1. reaction CHC* → CH* + C* on Ru(0001) precovered with 3.9 CN per nm², surface cell area 1.02 nm²: harmonic transition-state theory on r²SCAN+rVV10//rev-vdW-DF2 (remark: the same calculation in rev-vdW-DF2 missed its lab check on clean surfaces' barriers) log10 of the forward rate constant in s⁻¹ (200 °C) 1.8, log10 of the forward rate constant in s⁻¹ (300 °C) 3.7, log10 of the forward rate constant in s⁻¹ (400 °C) 5.1, log10 of the backward rate constant in s⁻¹ (300 °C, per site at unit coverages) 2.0
2. gaseous AlOCl⁺, doublet, cation of: chlorooxoaluminium: ωB97X-D3(BJ) Hirshfeld charge on the Al atom 1.10 e, Hirshfeld charge on the O atom -0.14 e, Hirshfeld charge on the Cl atom 0.03 e, Hirshfeld spin population on the Al atom 0.07, Hirshfeld spin population on the O atom 0.93, Hirshfeld spin population on the Cl atom 0.00
3. surface reaction MoBr<sub>2</sub>_ads + H_ads → MoBr_ads + HBr_ads on Si-terminated Mo<sub>3</sub>Si(110): rev-vdW-DF2 (remark: this method missed its lab check; the top lies below the separated reactants or products) activation barrier from the separately adsorbed reactants 1.25 eV
4. CH<sub>3</sub>CH<sub>2</sub>CH<sub>2</sub>CH<sub>3</sub>* → CH<sub>3</sub>CH<sub>2</sub>CH<sub>2</sub>CH<sub>2</sub>* + H* on Ni(111): harmonic transition-state theory on rev-vdW-DF2 (remark: this method missed its lab check on barriers) log10 of the forward rate constant in s⁻¹ (200 °C) 5.3, log10 of the forward rate constant in s⁻¹ (300 °C) 6.5, log10 of the forward rate constant in s⁻¹ (400 °C) 7.3, log10 of the backward rate constant in s⁻¹ (300 °C, per site at unit coverages) 7.4, log10 of the reaction probability per collision from the gas (300 °C) -5.2
5. alpha-AlF<sub>3</sub>, B at an interstitial site: r²SCAN with HSE06 band edges (remark: a lower state may be missing) highest stable charge 3 e, lowest stable charge -1 e
6. OSiO/t-MoSi<sub>2</sub>(112) (Si-terminated): RPBE//rev-vdW-DF2 (remark: the same calculation in rev-vdW-DF2 missed its lab check; the surface itself rearranges) formation energy (against H2O(g), SiH4(g) and H2(g)) -1.88 eV
7. gas-phase reaction Sb(tBu)Cl2 → SbCl2 + tBu: a collision-limit estimate on CCSD(T)//PBE0-D3(BJ) (remark: not checked against measurements) log10 of an upper bound on the high-pressure rate constant in s⁻¹ (200 °C) -5.3, log10 of an upper bound on the high-pressure rate constant in s⁻¹ (300 °C) -0.9, log10 of an upper bound on the high-pressure rate constant in s⁻¹ (400 °C) 2.2
8. GeCl<sub>4</sub>(ads) on clean Co(0001), coverage 1.19 per nm², reacted: split into Ge (on Co) and 4 × Cl (on Co), 4 Ge-Cl bonds opened: vdW-DF2 shortest bond from adsorbate Ge to surface Co 2.38 Å
9. initially bare Ir(111), after adsorbing 3.9 Br per nm², 0.76 nm² cell: r²SCAN+rVV10 mean Bader charge (added Br bonded to 3 Ir, in an fcc hollow) -0.25 e, mean Br-Ir bond length (added Br bonded to 3 Ir, in an fcc hollow) 2.623 Å
10. bare C54-TiSi2(001) versus amorphous HfO2 with 6.7 OH per nm², initial uptake of MoO2Cl2 after the inhibitor (dimethylamino)trimethylsilane (100 Pa; a layer with a one-molecule gap in each cell wherever it stays), precursor at 10 Pa: transition-state theory on r²SCAN+rVV10 (no better than guessing on published processes) (remark: this method missed its lab check on sticking probabilities; first steps on ideal surfaces, not a film's selectivity; one patch of a glass that a learned potential made; the slab has a lower form; this approach missed its lab check on selectivity) log10 of the uptake rate on TiSi2(001) over that on HfO2 (250 °C) 0.0
11. 1,3-dimethylimidazol-2-ylidene adsorbed on bare Cu2O(111), coverage 0.81 per nm², reacted: C5H8N2O (with O from the surface, unbound): rev-vdW-DF2//r²SCAN+rVV10 (remark: other products may be lower) reactive adsorption energy from the gas (negative if exothermic) -2.67 eV
12. non-crystalline InGaZnO<sub>4</sub>, Zn atom (bonded to 4 O; 1.66 Å from the defect) at an O vacancy (charge 0; the missing O was bonded to 1 In and 3 Zn; nearest metals Zn at 1.7 Å, Zn at 1.9 Å, In at 2.0 Å, Zn at 2.5 Å and Ga at 3.5 Å): HSE06 on r²SCAN geometries (remark: such values missed their lab check; a learned potential made the glass; it may ionize in a larger cell) quadrupole coupling C_Q of ⁶⁷Zn -16.9 MHz